Relaxed structures from a DFT study of W substituting for Sc at the coincidence interface of Al3Sc(111) with N-terminated TiN(111)

They can include metastable forms and reference structures, such as a clean host or a free molecule. Learned potentials proposed many of the starting structures, and made any amorphous part.

A periodic cell (Al54N48Sc17Ti36W), relaxed in r2SCAN with the first 36 atoms held:
156
Lattice="8.6688 5.0049 0 -8.6688 5.0049 0 2.8896 -1.6683 21.8474" pbc="T T T"
Ti 1.438 -0.829 17.757
Ti -2.889 1.67 17.79
Ti -0.014 1.67 17.79
Ti 2.89 1.67 17.79
Ti 5.765 1.67 17.79
Ti -4.341 4.185 17.79
Ti -1.451 4.177 17.757
Ti 1.438 4.185 17.79
Ti 4.328 4.176 17.757
Ti 7.218 4.185 17.79
Ti 0.001 6.675 17.79
Ti 2.876 6.675 17.79
N 0.024 -0.012 19.089
N 2.853 -0.012 19.089
N -1.451 2.543 19.089
N 4.328 2.543 19.089
N -2.866 4.993 19.089
N -0.037 4.993 19.089
N 2.913 4.993 19.089
N 5.742 4.993 19.089
N 1.438 7.548 19.089
N -4.341 2.508 19.23
N 1.438 2.508 19.23
N 7.218 2.508 19.23
Al 1.438 0.788 20.223
Al -5.83 3.368 20.223
Al -2.852 3.368 20.223
Al -0.051 3.368 20.223
Al 2.928 3.368 20.223
Al 5.728 3.368 20.223
Al 8.707 3.368 20.223
Al -1.451 5.793 20.223
Al 4.328 5.793 20.223
Sc -1.451 0.84 20.412
Sc 4.328 0.84 20.412
Sc 1.438 5.845 20.412
Sc -1.451 0.842 0.833
Al -5.796 3.347 0.849
Al -0.018 3.35 0.846
Al 5.764 3.351 0.849
Sc -4.342 5.846 0.842
Sc 1.436 5.847 0.833
Al 4.327 5.833 0.847
Al 0.003 8.356 0.847
Al 1.437 0.831 0.851
Al -2.888 3.348 0.852
Al 2.89 3.351 0.851
Al -1.45 5.836 0.851
Al -2.894 1.671 3.225
Al -0.012 1.675 3.225
Al 2.891 1.669 3.24
Sc -7.22 4.184 3.219
Al -4.342 4.186 3.239
Sc -1.462 4.184 3.22
Al 1.434 4.183 3.226
Sc 4.327 4.165 3.22
Al 7.22 4.183 3.225
Al -2.905 6.675 3.24
Al -0.001 6.68 3.226
Al 2.88 6.676 3.224
Al 0.002 0.008 5.596
Al -1.456 2.518 5.597
Sc 1.425 2.519 5.6
Al 4.329 2.484 5.636
Al -5.763 5.027 5.636
Al -2.919 5.027 5.635
Al -0.016 5.013 5.596
Al 2.886 5.005 5.596
Al 5.769 5.004 5.596
Sc -1.438 7.524 5.6
Al 1.443 7.524 5.597
Sc 4.327 7.5 5.6
W -4.343 5.842 7.895
Sc -1.45 0.841 7.957
Al 1.503 0.865 7.963
Al 0.005 3.337 7.953
Al 2.895 3.278 7.967
Al 5.76 3.275 7.967
Al -5.736 3.39 7.963
Al -2.947 3.388 7.964
Sc 1.437 5.848 7.958
Al -1.517 5.866 7.962
Al 4.328 5.863 7.952
Al -0.019 8.342 7.952
Sc -1.438 4.173 10.211
Sc 4.329 4.196 10.212
Sc 1.423 9.178 10.211
Al 2.913 1.659 10.338
Al -4.342 4.217 10.338
Al -2.927 6.665 10.336
Al -0.032 1.649 10.393
Al -2.858 1.669 10.393
Al 1.45 4.217 10.393
Al 7.205 4.216 10.392
Al 0.02 6.654 10.394
Al 2.844 6.674 10.393
N -4.341 2.513 11.41
N 1.438 2.513 11.413
N 7.218 2.513 11.413
N -0.043 0.026 11.537
N 2.921 0.031 11.469
N -1.447 2.473 11.536
N 4.327 2.467 11.468
N -2.935 5.036 11.469
N 0.031 5.03 11.537
N 2.85 5.037 11.537
N 5.805 5.038 11.536
N 1.434 7.478 11.537
Ti 1.444 0.836 12.819
Ti 4.327 0.842 12.821
Ti -0.012 3.347 12.828
Ti 2.891 3.341 12.818
Ti 5.766 3.342 12.818
Ti 8.668 3.348 12.827
Ti -5.787 3.352 12.819
Ti -2.895 3.353 12.818
Ti -1.458 5.841 12.818
Ti 4.328 5.839 12.829
Ti -1.452 0.841 12.86
Ti 1.437 5.847 12.861
N 1.439 -0.826 14.044
N -1.453 4.179 14.043
N 4.328 4.176 14.043
N -2.902 1.681 14.061
N 0.001 1.677 14.061
N 2.88 1.677 14.053
N 5.774 1.677 14.053
N -4.342 4.175 14.054
N 1.44 4.17 14.062
N 7.215 4.17 14.062
N -0.015 6.683 14.062
N 2.889 6.686 14.061
Ti -0.004 0.007 15.308
Ti 2.887 0.009 15.3
Ti -4.341 2.509 15.306
Ti -1.453 2.512 15.307
Ti 1.438 2.51 15.307
Ti 4.328 2.506 15.3
Ti 7.218 2.51 15.306
Ti -2.899 5.013 15.301
Ti -0.01 5.012 15.306
Ti 2.884 5.01 15.306
Ti 5.771 5.009 15.307
Ti 1.44 7.517 15.307
N -1.451 0.841 16.566
N 1.44 0.847 16.551
N 4.328 0.841 16.566
N -5.779 3.341 16.551
N -2.902 3.342 16.551
N 0 3.339 16.552
N 2.879 3.339 16.552
N 5.777 3.339 16.551
N 8.656 3.339 16.552
N 1.438 5.846 16.566
N -1.452 5.852 16.551
N 4.329 5.854 16.552

A periodic cell (Al54N48Sc17Ti36W), relaxed in r2SCAN with the first 36 atoms held:
156
Lattice="8.6688 5.0049 0 -8.6688 5.0049 0 2.8896 -1.6683 21.8474" pbc="T T T"
Ti 1.438 -0.829 17.757
Ti -2.889 1.67 17.79
Ti -0.014 1.67 17.79
Ti 2.89 1.67 17.79
Ti 5.765 1.67 17.79
Ti -4.341 4.185 17.79
Ti -1.451 4.177 17.757
Ti 1.438 4.185 17.79
Ti 4.328 4.176 17.757
Ti 7.218 4.185 17.79
Ti 0.001 6.675 17.79
Ti 2.876 6.675 17.79
N 0.024 -0.012 19.089
N 2.853 -0.012 19.089
N -1.451 2.543 19.089
N 4.328 2.543 19.089
N -2.866 4.993 19.089
N -0.037 4.993 19.089
N 2.913 4.993 19.089
N 5.742 4.993 19.089
N 1.438 7.548 19.089
N -4.341 2.508 19.23
N 1.438 2.508 19.23
N 7.218 2.508 19.23
Al 1.438 0.788 20.223
Al -5.83 3.368 20.223
Al -2.852 3.368 20.223
Al -0.051 3.368 20.223
Al 2.928 3.368 20.223
Al 5.728 3.368 20.223
Al 8.707 3.368 20.223
Al -1.451 5.793 20.223
Al 4.328 5.793 20.223
Sc -1.451 0.84 20.412
Sc 4.328 0.84 20.412
Sc 1.438 5.845 20.412
Sc -1.453 0.842 0.827
Al 1.439 0.83 0.842
Al -5.798 3.35 0.839
Al -2.889 3.349 0.843
Al -0.015 3.348 0.843
Al 2.893 3.35 0.842
Al 5.762 3.35 0.841
Sc -4.341 5.846 0.828
Al -1.453 5.836 0.843
Sc 1.435 5.845 0.826
Al 4.326 5.834 0.841
Al 0.002 8.355 0.843
Al -2.894 1.673 3.219
Al -0.011 1.673 3.219
Al 2.884 1.675 3.216
Sc -7.232 4.177 3.2
Al -4.342 4.181 3.219
Sc -1.453 4.176 3.192
Al 1.436 4.182 3.22
Sc 4.327 4.178 3.2
Al 7.216 4.179 3.217
Al -2.901 6.677 3.22
Al -0.004 6.677 3.219
Al 2.88 6.678 3.214
Sc -4.33 2.517 5.6
Al -1.452 2.513 5.573
Sc 1.426 2.517 5.602
Al 4.323 2.506 5.571
Al -5.785 5.018 5.573
Al -2.895 5.01 5.572
Al -0.01 5.01 5.572
Al 2.879 5.018 5.572
Al 5.777 5.012 5.573
Al 8.655 5.012 5.572
Sc -1.453 7.501 5.602
Al 1.441 7.509 5.572
Sc -1.451 0.844 7.949
Al 2.865 3.337 7.948
Sc -4.338 5.846 7.948
Sc 1.435 5.845 7.949
Al 4.331 5.868 7.949
Al -0.023 8.336 7.949
Al 1.436 0.864 7.95
Al -5.766 3.336 7.95
Al -2.902 3.34 7.973
Al -0.002 3.34 7.972
Al 5.789 3.332 7.951
Al -1.452 5.855 7.972
W -1.451 4.184 10.047
Sc -7.231 4.18 10.231
Sc 4.327 4.181 10.232
Al 2.948 1.639 10.399
Al -2.829 1.719 10.389
Al -0.073 1.718 10.389
Al -4.271 4.217 10.39
Al 1.369 4.218 10.389
Al 7.216 4.255 10.399
Al -2.894 6.606 10.388
Al -0.008 6.605 10.389
Al 2.818 6.645 10.398
N -4.344 2.51 11.386
N 1.442 2.511 11.385
N 7.218 2.516 11.386
N -0.037 0.036 11.528
N 2.923 0.021 11.527
N -1.451 2.503 11.547
N 4.337 2.473 11.527
N -2.904 5.019 11.549
N 0.003 5.019 11.548
N 2.843 5.026 11.528
N 5.803 5.042 11.528
N 1.43 7.477 11.528
Ti 1.436 0.832 12.825
Ti 5.764 3.346 12.825
Ti 8.674 3.347 12.824
Ti -5.793 3.351 12.825
Ti -2.882 3.351 12.819
Ti -0.021 3.351 12.819
Ti 2.889 3.352 12.825
Ti -1.452 5.828 12.819
Ti 4.329 5.837 12.825
Ti 4.311 0.851 12.863
Ti 7.218 5.829 12.863
Ti 1.454 5.855 12.863
N 1.438 -0.827 14.05
N -1.452 4.178 14.047
N 4.328 4.178 14.049
N -2.902 1.681 14.061
N -0.002 1.682 14.062
N 2.877 1.678 14.063
N 5.781 1.677 14.061
N -4.339 4.17 14.062
N 1.436 4.17 14.062
N 7.217 4.17 14.062
N -0.015 6.682 14.062
N 2.888 6.684 14.063
Ti -0.005 0.008 15.308
Ti 2.883 0.004 15.309
Ti -1.452 2.512 15.307
Ti 1.447 2.504 15.311
Ti 4.329 2.509 15.309
Ti 7.217 2.52 15.313
Ti -2.895 5.011 15.307
Ti -0.007 5.011 15.307
Ti 2.883 5.01 15.31
Ti 5.771 5.013 15.31
Ti 1.438 7.515 15.309
Ti 4.319 7.509 15.312
N -1.45 0.841 16.568
N 1.439 0.847 16.554
N 4.328 0.84 16.567
N -5.78 3.34 16.555
N -2.904 3.338 16.552
N 0.002 3.338 16.551
N 2.878 3.34 16.555
N 5.778 3.34 16.555
N 8.657 3.341 16.554
N 1.438 5.846 16.567
N -1.451 5.855 16.551
N 4.328 5.852 16.555

A slab (Al54N48Sc17Ti36W), relaxed in r2SCAN with the first 36 atoms held:
156
Lattice="8.6688 5.0049 0 -8.6688 5.0049 0 0 0 33.49" pbc="T T F"
Ti -2.889 1.67 12.505
Ti -0.014 1.67 12.505
Ti 2.89 1.67 12.505
Ti -7.231 4.176 12.472
Ti -4.341 4.185 12.505
Ti -1.452 4.176 12.472
Ti 1.438 4.185 12.505
Ti 4.328 4.176 12.472
Ti 7.217 4.185 12.505
Ti -2.904 6.675 12.505
Ti 0.001 6.675 12.505
Ti 2.876 6.675 12.505
N -1.452 2.543 13.804
N 4.328 2.543 13.804
N -8.645 4.993 13.804
N -5.816 4.993 13.804
N -2.866 4.993 13.804
N -0.037 4.993 13.804
N 2.913 4.993 13.804
N 5.742 4.993 13.804
N 1.438 7.548 13.804
N -4.341 2.508 13.945
N 1.438 2.508 13.945
N -1.451 7.513 13.945
Al -5.83 3.368 14.939
Al -2.852 3.368 14.939
Al -0.051 3.368 14.939
Al 2.928 3.368 14.939
Al 5.728 3.368 14.939
Al -7.231 5.793 14.939
Al -1.451 5.793 14.939
Al 4.328 5.793 14.939
Al 0.038 8.373 14.939
Sc -1.452 0.84 15.127
Sc -4.341 5.845 15.127
Sc 1.438 5.845 15.127
N -0.006 0.004 6.502
N -4.341 2.507 6.503
N -1.451 2.507 6.502
N 1.439 2.507 6.503
N 4.328 2.507 6.502
N -5.786 5.009 6.502
N -2.895 5.009 6.502
N -0.006 5.009 6.502
N 2.884 5.009 6.502
N 5.773 5.009 6.502
N -1.451 7.512 6.504
N 1.439 7.512 6.502
Ti -1.451 0.839 7.33
Ti 1.439 0.838 7.332
Ti -5.785 3.341 7.332
Ti -2.895 3.341 7.332
Ti -0.006 3.341 7.332
Ti 2.884 3.341 7.332
Ti 5.773 3.341 7.332
Ti -4.34 5.843 7.33
Ti -1.451 5.843 7.332
Ti 1.439 5.844 7.33
Ti 4.328 5.843 7.332
Ti -0.006 8.346 7.332
N -2.895 1.673 8.868
N -0.007 1.673 8.868
N 2.884 1.673 8.868
N -7.23 4.176 8.867
N -4.341 4.176 8.868
N -1.451 4.176 8.867
N 1.439 4.176 8.868
N 4.328 4.176 8.867
N 7.218 4.176 8.868
N -2.896 6.678 8.868
N -0.006 6.678 8.868
N 2.883 6.678 8.868
Ti -0.008 0.007 10.025
Ti -4.341 2.508 10.034
Ti -1.451 2.506 10.025
Ti 1.439 2.508 10.033
Ti 4.328 2.506 10.025
Ti -5.783 5.011 10.025
Ti -2.897 5.012 10.025
Ti -0.004 5.011 10.025
Ti 2.882 5.012 10.025
Ti 5.775 5.011 10.025
Ti -1.451 7.513 10.034
Ti 1.439 7.511 10.025
N -1.451 0.84 11.29
N 1.438 0.844 11.277
N -5.782 3.34 11.277
N -2.9 3.34 11.277
N -0.002 3.34 11.276
N 2.879 3.34 11.277
N 5.777 3.34 11.277
N -4.341 5.845 11.29
N -1.451 5.849 11.277
N 1.438 5.845 11.29
N 4.328 5.849 11.277
N -0.01 8.345 11.277
Al -2.908 1.681 17.401
Al 0.002 1.682 17.4
Al 2.874 1.682 17.402
Sc -7.23 4.181 17.387
Al -4.34 4.164 17.398
Sc -1.45 4.177 17.385
Al 1.438 4.167 17.4
Sc 4.326 4.177 17.386
Al -2.884 6.687 17.399
Al -0.017 6.689 17.401
Al 2.893 6.689 17.398
Al -1.453 9.169 17.398
Sc -4.343 2.511 19.746
Sc 1.437 2.511 19.742
Sc -1.452 7.516 19.747
Al -0.009 0.007 19.773
Al -1.454 2.511 19.773
Al 4.329 2.511 19.773
Al -5.787 5.012 19.773
Al -2.894 5.012 19.777
Al -0.009 5.014 19.773
Al 2.883 5.014 19.772
Al 5.767 5.012 19.778
Al 1.437 7.52 19.777
Sc -1.448 0.849 22.145
Al 1.436 0.837 22.122
Al -5.789 3.342 22.13
Al -2.901 3.352 22.13
Al -0.019 3.352 22.117
Al 2.891 3.353 22.119
Al 5.774 3.352 22.131
Sc 1.435 5.843 22.145
Sc -4.35 5.854 22.144
Al -1.46 5.852 22.134
Al 4.331 5.852 22.133
Al -0.007 8.347 22.131
Al -2.878 1.668 24.527
Al -0.018 1.674 24.499
Al 2.887 1.676 24.5
Sc -7.234 4.178 24.482
Al -4.346 4.21 24.522
Sc -1.46 4.187 24.483
Al 1.436 4.198 24.497
Sc 4.329 4.187 24.482
Al 7.215 4.211 24.524
Al -2.923 6.675 24.529
Al 0.011 6.675 24.529
Al 2.858 6.674 24.526
W 1.43 2.527 26.506
Sc -4.346 2.524 26.803
Sc -1.459 7.528 26.808
Al 0.013 0.109 26.99
Al -1.37 2.501 26.991
Al 4.235 2.5 26.993
Al -2.942 5.048 26.985
Al 0.052 4.956 26.99
Al 2.814 4.957 26.988
Al 5.804 5.049 26.988
Al -5.819 5.114 26.996
Al 1.433 7.481 26.983

A slab (Al54N48Sc17Ti36W), relaxed in r2SCAN with the first 36 atoms held:
156
Lattice="8.6688 5.0049 0 -8.6688 5.0049 0 0 0 33.49" pbc="T T F"
Ti -2.889 1.67 12.505
Ti -0.014 1.67 12.505
Ti 2.89 1.67 12.505
Ti -7.231 4.176 12.472
Ti -4.341 4.185 12.505
Ti -1.452 4.176 12.472
Ti 1.438 4.185 12.505
Ti 4.328 4.176 12.472
Ti 7.217 4.185 12.505
Ti -2.904 6.675 12.505
Ti 0.001 6.675 12.505
Ti 2.876 6.675 12.505
N -1.452 2.543 13.804
N 4.328 2.543 13.804
N -8.645 4.993 13.804
N -5.816 4.993 13.804
N -2.866 4.993 13.804
N -0.037 4.993 13.804
N 2.913 4.993 13.804
N 5.742 4.993 13.804
N 1.438 7.548 13.804
N -4.341 2.508 13.945
N 1.438 2.508 13.945
N -1.451 7.513 13.945
Al -5.83 3.368 14.939
Al -2.852 3.368 14.939
Al -0.051 3.368 14.939
Al 2.928 3.368 14.939
Al 5.728 3.368 14.939
Al -7.231 5.793 14.939
Al -1.451 5.793 14.939
Al 4.328 5.793 14.939
Al 0.038 8.373 14.939
Sc -1.452 0.84 15.127
Sc -4.341 5.845 15.127
Sc 1.438 5.845 15.127
N -0.006 0.004 6.503
N -4.341 2.507 6.504
N -1.451 2.507 6.502
N 1.439 2.507 6.504
N 4.328 2.507 6.503
N -5.786 5.009 6.503
N -2.896 5.009 6.503
N -0.006 5.009 6.503
N 2.884 5.009 6.503
N 5.773 5.009 6.503
N -1.451 7.512 6.504
N 1.439 7.512 6.502
Ti -1.451 0.839 7.33
Ti 1.439 0.838 7.332
Ti -5.786 3.341 7.332
Ti -2.896 3.341 7.332
Ti -0.006 3.341 7.332
Ti 2.884 3.341 7.332
Ti 5.773 3.341 7.332
Ti -4.341 5.844 7.33
Ti -1.451 5.843 7.332
Ti 1.439 5.844 7.33
Ti 4.328 5.843 7.332
Ti -0.006 8.346 7.332
N -2.896 1.673 8.868
N -0.007 1.673 8.868
N 2.884 1.673 8.868
N -7.23 4.176 8.867
N -4.341 4.176 8.868
N -1.451 4.176 8.867
N 1.439 4.176 8.868
N 4.328 4.176 8.867
N 7.218 4.176 8.868
N -2.896 6.678 8.868
N -0.006 6.678 8.868
N 2.883 6.678 8.868
Ti -0.008 0.007 10.025
Ti -4.34 2.508 10.033
Ti -1.451 2.506 10.025
Ti 1.439 2.508 10.033
Ti 4.328 2.506 10.025
Ti -5.783 5.011 10.025
Ti -2.897 5.012 10.025
Ti -0.004 5.011 10.025
Ti 2.882 5.012 10.025
Ti 5.775 5.011 10.025
Ti -1.451 7.513 10.033
Ti 1.439 7.511 10.025
N -1.451 0.84 11.29
N 1.438 0.844 11.277
N -5.782 3.34 11.276
N -2.9 3.34 11.277
N -0.003 3.34 11.276
N 2.879 3.339 11.277
N 5.777 3.34 11.276
N -4.341 5.845 11.29
N -1.451 5.849 11.277
N 1.438 5.845 11.29
N 4.328 5.849 11.277
N -0.01 8.345 11.277
Al -2.908 1.682 17.401
Al 0.005 1.682 17.398
Al 2.874 1.681 17.402
Sc -7.23 4.178 17.384
Al -4.343 4.163 17.399
Sc -1.452 4.178 17.385
Al 1.438 4.163 17.399
Sc 4.327 4.178 17.383
Al 7.217 4.167 17.4
Al -2.885 6.689 17.4
Al -0.017 6.689 17.402
Al 2.891 6.687 17.4
Al -0.009 0.006 19.766
Sc -4.337 2.514 19.757
Al -1.453 2.52 19.768
Sc 1.43 2.514 19.756
Al 4.324 2.51 19.767
Al -5.788 5.014 19.766
Al -2.889 5.008 19.768
Al -0.017 5.006 19.769
Al 2.882 5.013 19.765
Al 5.771 5.011 19.768
Sc -1.452 7.508 19.758
Al 1.439 7.515 19.768
Sc -1.453 0.841 22.119
Al 1.439 0.849 22.139
Al -5.785 3.341 22.136
Al 2.878 3.34 22.136
Al 5.777 3.344 22.139
Al -2.88 3.356 22.128
Al -0.027 3.356 22.126
Sc -4.345 5.849 22.121
Al -1.453 5.83 22.132
Sc 1.437 5.849 22.12
Al 4.323 5.856 22.141
Al -0.014 8.349 22.138
W -1.452 4.177 24.27
Al -2.845 1.72 24.518
Al -0.065 1.721 24.515
Sc -7.232 4.182 24.458
Al -4.277 4.204 24.513
Al 1.369 4.208 24.514
Sc 4.321 4.182 24.46
Al 7.214 4.224 24.521
Al -2.885 6.614 24.518
Al -0.023 6.616 24.519
Al -5.749 6.661 24.525
Al 2.842 6.662 24.524
Sc 1.451 2.508 26.811
Sc -1.457 7.545 26.813
Sc 4.305 7.513 26.811
Al -0.044 0.045 26.93
Al -1.456 2.591 26.893
Al -5.75 5.031 26.941
Al -2.834 4.981 26.892
Al -0.078 4.981 26.893
Al 2.834 5.034 26.932
Al 5.799 5.048 26.929
Al -4.335 7.482 26.936
Al 1.425 7.483 26.935
